Simulation summary

1. B2Se3 (P3121): r²SCAN+rVV10 electron band mass 1.41 m₀
2. Mg1 Pb1 Se2 (I4̄2d, no. 122): DFT (LDA) electron band mass 0.46 m₀
3. In1 Pt2 Sb1 Ti2 (I4̄2d, no. 122), biaxial ε∥ = +2.4%, (001) plane: DFT-r2SCAN (remark: doubtful) electron band mass 0.68 m₀
4. Cl2 H1 Na1 (Pnnm, no. 58), +3% strain applied along the [010] axis: DFT-r2SCAN electron band mass 0.42 m₀